First-principles data

pair of neutral Ne and Mn atoms in vacuum, lowest-lying state found, central collision (b = 0), energy in the centre-of-mass frame; scalar-relativistic MP2 (remark: not checked against measurements); apsis of the collision at 1000 eV: 0.403 Å; apsis of the collision at 3000 eV: 0.2541 Å